DFT results

Task: estimate the r2SCAN with spin–orbit coupling result for electron carriers in Mg₂TeO₅ in C2/c.
Answer: S (600 K, doping 1e+18 cm⁻³) -486 uV/K, S (600 K, doping 1e+19 cm⁻³) -291 uV/K and S (600 K, doping 1e+20 cm⁻³) -120 uV/K

Q: What does r2SCAN give for BaRuIrO6 in P312 (at 600 K)?
A: The κ_lat (a axis) is 3.3 W/m-K, the κL,b is 3.3 W/m-K and the lattice thermal conductivity along the c axis is 1.3 W/m-K.

Q: What does r2SCAN give for Sr₂Cu₃O₄Br₂ in I4/mmm?
A: The square root of the per-axis mean-square displacement (MSD) of Sr at 0 K is 0.042 Å, the square root of the per-axis mean-square displacement (MSD) of Cu at 0 K is 0.042 Å, the square root of the per-axis mean-square displacement (MSD) of O at 0 K is 0.061 Å and the square root of the per-axis mean-square displacement (MSD) of Br at 0 K is 0.050 Å.

Q: What does r2SCAN+U give for BiCoTeO₆ in P3̄1c?
A: The square root of the per-axis mean-square displacement (MSD) of Bi at 298 K is 0.075 Å, the square root of the per-axis mean-square displacement (MSD) of Co at 298 K is 0.058 Å, the square root of the per-axis mean-square displacement (MSD) of Te at 298 K is 0.057 Å and the square root of the per-axis mean-square displacement (MSD) of O at 298 K is 0.080 Å.